Calculated properties

amorphous In-Ga-Zn-O (In:Ga:Zn = 1:4:1), O atom (neighbours Ga at 1.81 Å (which has 4 O), Zn at 1.94 Å (4 O), In at 2.01 Å (5 O)), sample 3, generated by quenching, no defect introduced by r²SCAN (remark: not checked against measurements; a learned potential made the glass) -> initial-state O 1s binding-energy shift (relative to its element's mean in the defect-free film) -0.54 eV
amorphous In-Ga oxide (In:Ga = 2:1), O atom (bonded to 3 In and 1 Ga; 2.57 Å from the defect) at interstitial H (charge +1; as a hydroxyl; nearest metals In at 2.4 Å, In at 2.4 Å, In at 3.0 Å, Ga at 3.1 Å and Ga at 3.1 Å) by r²SCAN (remark: not checked against measurements; a learned potential made the glass; without the cell's charged background, about 0.2 eV higher per unit of positive charge; with the core hole its sign may differ) -> initial-state O 1s binding-energy shift (relative to its element's mean in the defect-free film) -0.26 eV, initial-state O 1s binding-energy shift (relative to the same atom without the defect) 0.03 eV
amorphous In-Ga-Zn-O (In:Ga:Zn = 2:1:3), O atom (bonded to 2 In, 1 Ga and 1 Zn; 2.83 Å from the defect) at an O vacancy holding one H (charge +1; as H on metal; the missing O was bonded to 3 In; nearest metals In at 2.1 Å, In at 2.2 Å, In at 2.6 Å, Ga at 2.7 Å and Ga at 3.2 Å) by r²SCAN (remark: not checked against measurements; a learned potential made the glass; without the cell's charged background, about 0.2 eV higher per unit of positive charge; with the core hole its sign may differ) -> initial-state O 1s binding-energy shift (relative to its element's mean in the defect-free film) 0.05 eV, initial-state O 1s binding-energy shift (relative to the same atom without the defect) 0.29 eV
amorphous In-Ga-Zn-O (In:Ga:Zn = 4:1:1), O atom (bonded to 2 In and 1 Ga; 3.48 Å from the defect) at interstitial H (charge +1; as a hydroxyl; nearest metals Ga at 2.3 Å, Ga at 2.6 Å, In at 2.7 Å, Zn at 3.2 Å and In at 3.2 Å) by r²SCAN (remark: not checked against measurements; a learned potential made the glass; without the cell's charged background, about 0.2 eV higher per unit of positive charge; with the core hole its sign may differ) -> initial-state O 1s binding-energy shift (relative to its element's mean in the defect-free film) -0.30 eV, initial-state O 1s binding-energy shift (relative to the same atom without the defect) -0.12 eV
amorphous In-Ga-Zn-O (In:Ga:Zn = 3:1:1), O atom (bonded to 3 In, 1 Ga and 1 Zn; to 1 In, 1 Ga and 1 Zn without the defect; 3.82 Å from the defect) at an O vacancy (charge +2; the missing O was bonded to 1 In, 1 Ga and 1 Zn; nearest metals In at 2.1 Å, Ga at 2.1 Å, Zn at 2.4 Å, In at 3.2 Å and Ga at 3.3 Å) by r²SCAN (remark: not checked against measurements; a learned potential made the glass; without the cell's charged background, about 0.2 eV higher per unit of positive charge; with the core hole its sign may differ) -> initial-state O 1s binding-energy shift (relative to its element's mean in the defect-free film) -0.31 eV, initial-state O 1s binding-energy shift (relative to the same atom without the defect) -0.10 eV
amorphous Ga-Zn oxide (Ga:Zn = 2:1), O atom (bonded to 2 Ga and 2 Zn; 3.73 Å from the defect) at interstitial H (charge -1; as H on metal; nearest metals Ga at 1.6 Å, Ga at 3.3 Å, Ga at 3.4 Å, Ga at 3.5 Å and Ga at 3.5 Å) by r²SCAN (remark: not checked against measurements; a learned potential made the glass; usually not the lowest form at this charge; without the cell's charged background, about 0.2 eV higher per unit of positive charge; with the core hole its sign may differ) -> initial-state O 1s binding-energy shift (relative to its element's mean in the defect-free film) -0.47 eV, initial-state O 1s binding-energy shift (relative to the same atom without the defect) -0.04 eV
a-InZnO (In:Zn = 1:2), O atom (bonded to 1 In and 3 Zn; 3.13 Å from the defect) at interstitial H (charge -1; as H on metal; nearest metals Zn at 1.9 Å, In at 1.9 Å, Zn at 1.9 Å, Zn at 3.2 Å and Zn at 3.2 Å) by r²SCAN (remark: not checked against measurements; a learned potential made the glass; usually not the lowest form at this charge; includes a lasting rearrangement of the glass; without the cell's charged background, about 0.2 eV higher per unit of positive charge; with the core hole its sign may differ) -> initial-state O 1s binding-energy shift (relative to its element's mean in the defect-free film) -0.05 eV, initial-state O 1s binding-energy shift (relative to the same atom without the defect) 0.07 eV
amorphous In-Ga oxide (In:Ga = 1:5), O atom (bonded to 3 Ga; 3.63 Å from the defect) at interstitial H (charge -1; as a hydroxyl; nearest metals Ga at 2.5 Å, Ga at 2.5 Å, Ga at 2.6 Å, Ga at 2.6 Å and Ga at 3.0 Å) by r²SCAN (remark: not checked against measurements; a learned potential made the glass; metals trap two of the electrons, and in HSE06 such forms are almost never as stable as charge +1; without the cell's charged background, about 0.2 eV higher per unit of positive charge; with the core hole its sign may differ) -> initial-state O 1s binding-energy shift (relative to its element's mean in the defect-free film) -0.38 eV, initial-state O 1s binding-energy shift (relative to the same atom without the defect) -0.26 eV
amorphous In-Ga-Zn-O (In:Ga:Zn = 1:2:1), O atom (bonded to 1 In, 1 Ga and 1 Zn; 2.66 Å from the defect) at interstitial H (charge +1; as a hydroxyl; nearest metals Ga at 2.4 Å, Zn at 2.6 Å, Ga at 2.7 Å, Ga at 3.3 Å and In at 3.4 Å) by r²SCAN (remark: not checked against measurements; a learned potential made the glass; without the cell's charged background, about 0.2 eV higher per unit of positive charge; with the core hole its sign may differ) -> initial-state O 1s binding-energy shift (relative to its element's mean in the defect-free film) 0.55 eV, initial-state O 1s binding-energy shift (relative to the same atom without the defect) 0.30 eV
amorphous In-Zn oxide (In:Zn = 1:1), O atom (bonded to 1 In and 3 Zn; 3.20 Å from the defect) at interstitial H (charge +1; as a hydroxyl; nearest metals Zn at 2.5 Å, Zn at 2.5 Å, Zn at 2.5 Å, In at 2.7 Å and In at 2.8 Å) by r²SCAN (remark: not checked against measurements; a learned potential made the glass; includes a lasting rearrangement of the glass; without the cell's charged background, about 0.2 eV higher per unit of positive charge; with the core hole its sign may differ) -> initial-state O 1s binding-energy shift (relative to its element's mean in the defect-free film) -0.16 eV, initial-state O 1s binding-energy shift (relative to the same atom without the defect) 0.02 eV
amorphous In-Ga-Zn oxide (In:Ga:Zn = 2:1:1), O atom (bonded to 1 In, 1 Ga and 1 Zn; 2.73 Å from the defect) at an O vacancy with one H 2.9 Å away (charge -1; as H on metal; the missing O was bonded to 2 In, 1 Ga and 1 Zn; the metals nearest to the vacant site are Ga at 1.6 Å, In at 1.9 Å, Zn at 2.3 Å, In at 2.3 Å and Zn at 3.0 Å) by r²SCAN (remark: not checked against measurements; a learned potential made the glass; it may ionize in a larger cell; metals trap two of the electrons, and in HSE06 such forms are almost never as stable as charge +1; without the cell's charged background, about 0.2 eV higher per unit of positive charge; with the core hole its sign may differ) -> initial-state O 1s binding-energy shift (relative to its element's mean in the defect-free film) 0.20 eV, initial-state O 1s binding-energy shift (relative to the same atom without the defect) -0.16 eV
amorphous Ga2O3, O atom (bonded to 3 Ga; 2.68 Å from the defect) at an O vacancy holding two H (charge +2; as one H on metal and a hydroxyl; the missing O was bonded to 3 Ga; nearest metals Ga at 1.8 Å, Ga at 1.9 Å, Ga at 2.3 Å, Ga at 3.0 Å and Ga at 3.7 Å) by r²SCAN (remark: not checked against measurements; a learned potential made the glass; without the cell's charged background, about 0.2 eV higher per unit of positive charge; with the core hole its sign may differ) -> initial-state O 1s binding-energy shift (relative to its element's mean in the defect-free film) 0.61 eV, initial-state O 1s binding-energy shift (relative to the same atom without the defect) 0.23 eV
a-InZnO (In:Zn = 2:1), O atom (bonded to 2 In and 2 Zn; 2.80 Å from the defect) at interstitial H (charge -1; as H on metal; nearest metals In at 1.8 Å, In at 2.0 Å, Zn at 2.9 Å, Zn at 3.1 Å and In at 3.4 Å) by r²SCAN (remark: not checked against measurements; a learned potential made the glass; usually not the lowest form at this charge; without the cell's charged background, about 0.2 eV higher per unit of positive charge; with the core hole its sign may differ) -> initial-state O 1s binding-energy shift (relative to its element's mean in the defect-free film) -0.03 eV, initial-state O 1s binding-energy shift (relative to the same atom without the defect) -0.03 eV
amorphous In-Ga-Zn-O (In:Ga:Zn = 2:3:1), O atom (bonded to 1 In and 2 Ga; to 2 In and 2 Ga without the defect; 2.33 Å from the defect) at an O vacancy holding one H (charge -1; as H on metal; the missing O was bonded to 2 In and 2 Ga; nearest metals Ga at 1.8 Å, In at 2.4 Å, Ga at 2.5 Å, In at 3.1 Å and In at 3.3 Å) by r²SCAN (remark: not checked against measurements; a learned potential made the glass; it may ionize in a larger cell; metals trap two of the electrons, and in HSE06 such forms are almost never as stable as charge +1; without the cell's charged background, about 0.2 eV higher per unit of positive charge; with the core hole its sign may differ) -> initial-state O 1s binding-energy shift (relative to its element's mean in the defect-free film) 0.50 eV, initial-state O 1s binding-energy shift (relative to the same atom without the defect) 0.04 eV
amorphous Ga-Zn oxide (Ga:Zn = 5:1), O atom (bonded to 2 Ga and 1 Zn; 2.44 Å from the defect) at an O vacancy (charge +2; the missing O was bonded to 3 Ga; nearest metals Ga at 1.7 Å, Ga at 2.4 Å, Ga at 2.7 Å, Ga at 2.9 Å and Ga at 3.2 Å) by r²SCAN (remark: not checked against measurements; a learned potential made the glass; without the cell's charged background, about 0.2 eV higher per unit of positive charge; with the core hole its sign may differ) -> initial-state O 1s binding-energy shift (relative to its element's mean in the defect-free film) 0.07 eV, initial-state O 1s binding-energy shift (relative to the same atom without the defect) 0.35 eV
amorphous In-Ga-Zn-O (In:Ga:Zn = 5:1:6), O atom (bonded to 1 In and 3 Zn; to 2 In and 2 Zn without the defect; 2.88 Å from the defect) at an O vacancy holding one H (charge -1; as H on metal; the missing O was bonded to 4 Zn; nearest metals Zn at 1.8 Å, Zn at 1.9 Å, Zn at 2.1 Å, Zn at 2.1 Å and Ga at 3.5 Å) by r²SCAN (remark: not checked against measurements; a learned potential made the glass; it may ionize in a larger cell; metals trap two of the electrons, and in HSE06 such forms are almost never as stable as charge +1; without the cell's charged background, about 0.2 eV higher per unit of positive charge; with the core hole its sign may differ) -> initial-state O 1s binding-energy shift (relative to its element's mean in the defect-free film) -0.33 eV, initial-state O 1s binding-energy shift (relative to the same atom without the defect) -0.60 eV